Computed values

r2SCAN gives a (001) film of TiTaSn (about 7 Å thick, with Pb for the outermost Sn) a density of states within about 0.2 eV of the Fermi level of 0.699 states/eV per atom.
HSE06 gives ScTaNi4Ga2 [Amm2] a volume of 14 Å³ per atom.